Calculated properties

Compound; Case; Functional; Remark; Result
F-43m SiGe host with vanadium incorporated at 1.56% of the germanium lattice positions (3.7×10²⁰ cm⁻³); ordered alloy, periodic array of neutral dopants, at the undoped r2SCAN lattice, no spin-orbit coupling; r2SCAN meta-GGA; not checked against measurements; "doped-to-undoped band velocity ratio at the Fermi surface, corrected for supercell band folding 0.78; Fermi-surface spectral weight of the unfolded band 80 %; V-projected weight of the band at EF 14 %; percentage contribution of the replaced atom to the undoped band at the Fermi level 0.9 %"
heavily silicon-doped GaAlAs2 (P-4m2) with 12.5% aluminum-site substitution (1.4×10²¹ cm⁻³); ordered alloy, periodic array of neutral dopants, at the undoped r2SCAN lattice, no spin-orbit coupling; LAK on r2SCAN geometries; not checked against measurements; "doped-to-undoped band velocity ratio at the Fermi surface, corrected for supercell band folding 0.98; Fermi-surface spectral weight of the unfolded band 87 %; Si-projected weight of the band at EF 6.3 %; percentage contribution of the replaced atom to the undoped band at the Fermi level 1.4 %"
InGaZnO4 (R3m) with Tl on 6.25% of the Ga sites (7.7×10²⁰ cm⁻³); crystal with Ga and Zn in separate layers, periodic array of neutral dopants, at the undoped r2SCAN lattice, no spin-orbit coupling; TASK on r2SCAN geometries; not checked against measurements; "doped-to-undoped conduction band velocity ratio at the filling level for one electron per dopant, corrected for supercell band folding 0.89; unfolded CB spectral weight at EF assuming 1 e⁻ per dopant 57 %; proportion of conduction-band wavefunction weight on Tl sites at EF assuming one electron per dopant 25 %; conduction-band character from the original atom on the dopant site before substitution, at the one-electron-per-dopant Fermi level 1.1 %"
Br-substituted cubic ZnS (F-43m) ([Br] = 8.0×10²⁰ cm⁻³, 3.12% of S sites); periodic array of neutral dopants, at the undoped r2SCAN lattice, no spin-orbit coupling; r2SCAN meta-GGA; not checked against measurements; "doped-to-undoped band velocity ratio at the Fermi surface, corrected for supercell band folding 0.99; Fermi-surface spectral weight of the unfolded band 97 %; Br-projected weight of the band at EF 1.6 %; percentage contribution of the replaced atom to the undoped band at the Fermi level 1.7 %"
4H polytype of SiC (P6₃mc) in which cadmium occupies 1.56% of the carbon sites (7.6×10²⁰ dopants per cm³); periodic array of neutral dopants, site beside 4 Si (hexagonal), at the undoped r2SCAN lattice, site symmetry 3m, no spin-orbit coupling; TASK on r2SCAN geometries; not checked against measurements; "valence-band velocity renormalisation factor relative to the pristine band, unfolded, at one hole per dopant 0.92; Bloch spectral weight retained by the unfolded valence band at the level corresponding to one hole per dopant 85 %; fraction of valence-band states on Cd at the Fermi energy set by one hole per dopant 0.3 %; percentage of valence-band character on the replaced atom in the pristine host at the Fermi energy set by one hole per dopant 1.2 %"
Pb-substituted 4H-SiC (P63mc, 2.78% of C atoms replaced, dopant density 1.3×10²¹ cm⁻³); periodic array of neutral dopants, site beside 4 Si (hexagonal), at the undoped r2SCAN lattice, site symmetry 3m, no spin-orbit coupling; TASK on r2SCAN geometries; "not checked against measurements; another form is close in energy, and other methods may prefer it"; "doped-to-undoped conduction band velocity ratio at the filling level for one electron per dopant, corrected for supercell band folding 0.96; unfolded CB spectral weight at EF assuming 1 e⁻ per dopant 71 %; proportion of conduction-band wavefunction weight on Pb sites at EF assuming one electron per dopant 5.2 %; conduction-band character from the original atom on the dopant site before substitution, at the one-electron-per-dopant Fermi level 0.7 %"
Tl-substituted 4H-SiC (P63mc, 6.25% of C atoms replaced, dopant density 3.0×10²¹ cm⁻³); periodic array of neutral dopants, site beside 4 Si (hexagonal), at the undoped r2SCAN lattice, site symmetry 3m, no spin-orbit coupling; TASK on r2SCAN geometries; "not checked against measurements; the structure may be peculiar to so small a cell; another form is close in energy, and other methods may prefer it"; "valence-band velocity renormalisation factor relative to the pristine band, unfolded, at one hole per dopant 0.73; Bloch spectral weight retained by the unfolded valence band at the level corresponding to one hole per dopant 63 %; fraction of valence-band states on Tl at the Fermi energy set by one hole per dopant 0.3 %; percentage of valence-band character on the replaced atom in the pristine host at the Fermi energy set by one hole per dopant 4.6 %"
F-43m CdTe host with arsenic incorporated at 3.12% of the tellurium lattice positions (4.5×10²⁰ cm⁻³); periodic array of neutral dopants, at the undoped r2SCAN+rVV10 lattice, no spin-orbit coupling; HSE06 on r2SCAN geometries; not checked against measurements; "doped-to-undoped band velocity ratio at the Fermi surface, corrected for supercell band folding 0.99; Fermi-surface spectral weight of the unfolded band 87 %; As-projected weight of the band at EF 7.0 %; percentage contribution of the replaced atom to the undoped band at the Fermi level 2.7 %"
4H polytype of SiC (P6₃mc) in which aluminum occupies 0.781% of the carbon sites (3.8×10²⁰ dopants per cm³); periodic array of neutral dopants, site beside 4 Si (quasi-cubic), at the undoped r2SCAN lattice, site symmetry 3m, no spin-orbit coupling; LAK on r2SCAN geometries; "not checked against measurements; another form is close in energy, and other methods may prefer it"; "valence-band velocity renormalisation factor relative to the pristine band, unfolded, at one hole per dopant 0.98; Bloch spectral weight retained by the unfolded valence band at the level corresponding to one hole per dopant 85 %; fraction of valence-band states on Al at the Fermi energy set by one hole per dopant 0.1 %; percentage of valence-band character on the replaced atom in the pristine host at the Fermi energy set by one hole per dopant 0.6 %"
anatase TiO2 (I41/amd) with a 1.56% F fraction on the O sublattice (9.1×10²⁰ cm⁻³); periodic array of neutral dopants, at the undoped r2SCAN lattice, no spin-orbit coupling; TASK on r2SCAN geometries; not checked against measurements; "doped-to-undoped band velocity ratio at the Fermi surface, corrected for supercell band folding 0.98; Fermi-surface spectral weight of the unfolded band 98 %; F-projected weight of the band at EF 0.0 %; percentage contribution of the replaced atom to the undoped band at the Fermi level 0.0 %"
3C-SiC (F-43m) with Be on 3.12% of the Si sites (1.5×10²¹ cm⁻³); periodic array of neutral dopants, at the undoped r2SCAN lattice, site symmetry 3m, no spin-orbit coupling; HSE06 on r2SCAN geometries; "not checked against measurements; another form is close in energy, and other methods may prefer it; its carriers are neither clearly free nor bound"; "valence-band velocity renormalisation factor relative to the pristine band, unfolded, at one hole per dopant 0.98; Bloch spectral weight retained by the unfolded valence band at the level corresponding to one hole per dopant 81 %; fraction of valence-band states on Be at the Fermi energy set by one hole per dopant 4.4 %; percentage of valence-band character on the replaced atom in the pristine host at the Fermi energy set by one hole per dopant 0.9 %"
Zn2SnO4 (P4122), with 12.5% of Zn replaced by W (3.1 × 10^21 cm^-3); periodic array of neutral dopants, site beside 6 O, at the undoped r2SCAN lattice, site symmetry 2, no spin-orbit coupling; HSE06 on r2SCAN geometries; not checked against measurements; "doped-to-undoped band velocity ratio at the Fermi surface, corrected for supercell band folding 0.97; Fermi-surface spectral weight of the unfolded band 96 %; W-projected weight of the band at EF 2.1 %; percentage contribution of the replaced atom to the undoped band at the Fermi level 1.8 %"